DFT results

GGA-PBEsol gives a (0001) film of Nb4W3 (about 13 Å thick ({111} on the underlying cubic axes), with Cr for the outermost W) a calculated band gap of 0.0 eV.
r²SCAN predicts that NiHfAs2 (No. 62) has an E_form of -0.7 eV/atom.
HISS predicts that the (10-10) surface of Hf2NiAsP (P63/mmc) (9.8 Å film) has a density of electronic states g(E) within roughly 0.2 eV on either side of the Fermi level of 0.328 states/eV per atom.
r²SCAN predicts that the (11-20) face of Nb2C (No. 164) (thickness t = 7.8 Å) has a γ_surf of 3.1 J m⁻².
GGA-PBEsol predicts that Cu2CdGeSTe3 (No. 8) has an isotropic shear modulus μ (Hill approximation) of 22.69 GPa, a Young's modulus E in the Hill approximation of 60.27 GPa, a Poisson's ratio (Voigt–Reuss–Hill average) of 0.328, a polycrystalline longitudinal elastic wave velocity v_l of 3.873 km/s, a polycrystalline transverse sound velocity of 1.960 km/s and a θ_D from elastic constants of 222.1 K.
r2SCAN+D3(BJ)-ATM predicts that Ti substituting for Zr in LaZrTe3 (C2/m) (1 in 6) (remark: doubtful: it includes the strain energy of another functional's geometry) has a substitutional energy of 0.3 eV.
r2SCAN+rVV10 gives Se incorporated on the Cu sublattice (Se_Cu) in infinite-layer SrCuO2 (No. 123) (1-in-8 replacement) a density of electronic states g(E) within roughly 0.4 eV on either side of the Fermi level of 0.221 states/eV per atom.
HSEsol gives a neutral Se vacancy (next to 3 Ba and 3 La) in BaLa2Se3 (P-3m1) (24-atom cell) a density of electronic states g(E) within roughly 0.4 eV on either side of the Fermi level of 0.387 states/eV per atom.